a Ge dangling bond backed by two Si and one Ge near the interface of SiO$_{2}$ on relaxed Si$_{0.75}$Ge$_{0.25}$(001) (0.9 Å into the Si0.75Ge0.25 from interface 1, total charge 0, reaction: Ge• + HCl → Ge-Cl + H) was studied in r²SCAN+rVV10 (remark: one path at one site in one model; the released atom ends up bonded, not free; an end point may not be fully relaxed; more than one step, with one saddle converged; the path dips below its end; the products have a lower arrangement; not checked against measurements), where its activation energy of the reverse reaction equals 0.46 eV.
Within r2SCAN, an O atom (bonded to 2 In, 1 Ga and 1 Zn; 3.99 Å from the defect) at interstitial H (charge -1; as a hydroxyl; nearest metals In at 2.6 Å, In at 2.7 Å, In at 2.8 Å, Zn at 3.2 Å and In at 3.2 Å) in amorphous phase of In-Ga-Zn-O with 4:1:1 cation stoichiometry (remark: not checked against measurements; a learned potential made the glass; it may ionize in a larger cell; metals trap two of the electrons, and in HSE06 such forms are almost never as stable as charge +1; without the cell's charged background, about 0.2 eV higher per unit of positive charge; with the core hole its sign may differ) is found to have an initial-state O 1s core-level binding energy shift relative to the O average in the defect-free film of 0.41 eV and a change in the atom's initial-state O 1s binding energy on introducing the defect of -0.09 eV.
Within r2SCAN, the Cu_Rh-N_i pair in cubic rhodium (Rh) in Fm$\bar{3}$m (supercell, N$_{sites}$ = 108) (remark: not checked against measurements) is found to have an E$_{b}$ of the most stable configuration found (E$_{b}$ > 0 for attraction) of 0.176 eV.
Within r²SCAN+rVV10//rev-vdW-DF2, the reaction cyclo[CH(CH3)CH2CH2CH2CH2]* → cyclo[C(CH3)CH2CH2CH2CH2]* + H* on Ir(100) (remark: not checked against measurements) is found to have a reaction energy for separately adsorbed reactants and products of -0.43 eV.
Within r²SCAN-D4/SMD//B3LYP-D4, the aqueous cleavage of the Si-Si bond of SiH2-SiH2 in the ring SiH2(SiH2)4 (a cluster model of amorphous silicon) by HF (direct mechanism with no adduct intermediate, 3 additional explicit waters, etchant concentration 1 mol/L) (remark: this method missed its lab check; the change with temperature is unreliable) is found to have a log10(k$_{Eyring}$/s⁻¹) per bond at 80 °C with 1 mol/L etchant of -3.7.
amorphous VSi2 (melt-quenched, begun with parallel moments) was studied in PBEsol (remark: not fully relaxed; a learned potential made the glass), where its average absolute atomic magnetic moment equals 0.00 Bohr magnetons and its maximum local moment size equals 0.03 Bohr magnetons.
An O atom (bonded to 2 In and 1 Zn; 2.70 Å from the defect) at an O vacancy holding one H (charge -1; as H on metal; the missing O was bonded to 3 In and 1 Zn; nearest metals In at 1.6 Å, In at 2.0 Å, Zn at 2.3 Å, In at 2.7 Å and In at 3.6 Å) in amorphous In-Zn oxide (In:Zn = 1:3) was studied in LAK on r²SCAN geometries (remark: such values missed their lab check; a learned potential made the glass; it may ionize in a larger cell; metals trap two of the electrons, and in HSE06 such forms are almost never as stable as charge +1; the sign means little, as η is near 1), where its ¹⁷O NMR quadrupolar coupling parameter C_Q equals -2.80 MHz.
Within TASK, a near-interface Ga vacancy, SiO$_{2}$ on the polar faces of GaN (3.3 Å into GaN from interface 1, Ga-polarity (0001) face of GaN touching SiO$_{2}$, 4 bonds to N) (remark: one site in one model; one charge is only metastable; a broken-symmetry spin state; the same calculation in HSE06 missed its lab check) is found to have a thermodynamic charge transition level ε(+1/0) referenced to the GaN valence band maximum of -0.09 eV.